Simulation summary

## hexagonal ScN [P-6m2]
GGA-PBEsol results
calculated band gap Eg: 0.00 eV
experiment: ScN (Fm-3m): band gap 0.9 eV

## Sn5SSe3Te [R3m]
HSE results
calculated band gap Eg: 0.31 eV

## tetragonal Sc2NiAl8 [P4/mmm]
HSEsol results
calculated band gap Eg: 0.00 eV

## tetragonal W2Au3Zn [P4/mmm]
HSE results
calculated band gap Eg: 0.00 eV